Computed values

DFT-r2SCAN gives SiS2 [I-43m] a heat of formation of -0.7 eV atom⁻¹. As measured, SiS2 (Ibam) has a formation enthalpy of -250.6 kJ/mol (298 K).
r²SCAN+U gives WO2 [P212121] a heat of formation of -1.9 eV atom⁻¹. In experiments on WO2 (P21/c), the formation enthalpy is -570 kJ/mol (298 K).
DFT-r2SCAN predicts that rhombohedral Al6MgCa3O12 [No. 160] has a heat of formation of -3.1 eV atom⁻¹.
r²SCAN+rVV10 gives triclinic ZrAlScMgDy4O12 [No. 2] a heat of formation of -3.8 eV atom⁻¹.